| Compound | System | Theory | Remark | Result |
|---|---|---|---|---|
| monolayer SnSe (SnS type) | at +1% biaxial strain, in a form that is relaxed from a start with the two planes slid opposite ways, and the metals close together between the chalcogens, on the polar form's lattice | PBEsol | not checked against measurements | energy relative to the polar form 320.42 meV per 4-atom cell |
| one monolayer of PbGeSe2 in the SnS structure type, oriented with Ge,Se above and Pb,Se below | second-lowest form kept from a search in a 2×2 cell, on the polar form's lattice, space group Cmm2 | r2SCAN+rVV10 | not checked against measurements; only roughly relaxed, and may have returned to the polar or another known form | energy relative to the polar form 2.00 meV per 4-atom cell; magnitude of the electrostatic potential step across it 1.12 V; thickness between its outer atomic planes 2.75 Å |
| SnS-type SiGeSeTe monolayer with Si and Te on top and Ge and Se on the bottom | diagonal polar variant, own equilibrium lattice constants | LDA | not checked against measurements; the gap closes, so it's sensitive to the k-mesh | energy relative to the polar form 7.26 meV per 4-atom cell |
| an SnS-type monolayer of SnSiSeTe (Si and Te above, Sn and Se below) | in a form with no polar shift, on the polar form's lattice | LDA | not checked against measurements; the gap closes, so it's sensitive to the k-mesh | energy relative to the polar form 13.93 meV per 4-atom cell |
| monolayer GeSe (SnS type) | at +2% biaxial strain, in a form that is relaxed from a start with the two planes slid opposite ways, and the metals close together between the chalcogens, on the polar form's lattice | r2SCAN+rVV10 | not checked against measurements | energy relative to the polar form -52.97 meV per 4-atom cell |
| an SnS-type monolayer of SnGeS2 (Ge and S above, Sn and S below) | in a form with no polar shift, on its own relaxed lattice | r2SCAN | not checked against measurements | energy relative to the polar form 213.01 meV per 4-atom cell |
| one monolayer of PbGeTe2 in the SnS structure type, oriented with Ge,Te above and Pb,Te below | diagonal polar variant, own equilibrium lattice constants | PBEsol | not checked against measurements | energy relative to the polar form 9.38 meV per 4-atom cell |
| monolayer SiTe (SnS type) | with no polar displacement, on the polar form's lattice | LDA | not checked against measurements; the gap closes away from the polar form, so it's sensitive to the k-mesh; the gap closes, so it's sensitive to the k-mesh | energy relative to the polar form 31.51 meV per 4-atom cell |
| SnS-type SnSiSSe monolayer with Si and Se on top and Sn and S on the bottom | in a form with the cell's two metals shifted opposite ways, on the polar form's lattice | r2SCAN | not checked against measurements; the gap closes away from the polar form, so it's sensitive to the k-mesh | energy relative to the polar form 245.15 meV per 4-atom cell |